Na<sub>2</sub>MgO<sub>2</sub> [P2<sub>1</sub>/c] | DFT-r2SCAN | effective electron mass along a*: 0.39 m0 | electron effective mass along c: 0.40 m0 | electron effective mass m<sub>e</sub>* along the b direction: 0.40 m0